First-principles data

Within DFT-r2SCAN, an O atom (bonded to 1 In and 2 Ga; 3.19 Å from the defect) at an O vacancy holding one H (charge +1; as H on metal; the missing O was bonded to 2 In and 2 Zn; nearest metals In at 2.0 Å, Zn at 2.2 Å, Zn at 2.2 Å, In at 2.6 Å and Zn at 3.2 Å) in amorphous InGaZnO4 (remark: not checked against measurements; a learned potential made the glass; without the cell's charged background, about 0.2 eV higher per unit of positive charge; with the core hole its sign may differ) is found to have an initial-state oxygen 1s core-electron binding energy minus its mean value in the film without defects of -0.10 eV and an O 1s binding energy shift without final-state effects, relative to the same atom in the absence of the defect of 0.17 eV.